First-principles data

NiAl [R-3m], Cd substituting for Al, 1 in 16
functional: PBE
substitutional energy: 1.61 eV

MnPS3 [C2/m], Ge substituting for Mn, 1 in 6
functional: LDA
remark: doubtful: it includes the strain energy of another functional's geometry
substitutional energy: 0.33 eV

Nb2W [P-3m1], vanadium incorporated on the W sublattice, biaxially strained by +1% in the (0001) plane ({111} in cubic notation), substituted fraction 1/9
functional: PET-OMat-S (machine-learned potential)
substitutional energy: 0.32 eV

LaBiO2I2, Sn substituting for Bi in a sheet, 1 in 4
functional: PET-MAD-S 1.6 (machine-learned potential)
substitutional energy: 0.39 eV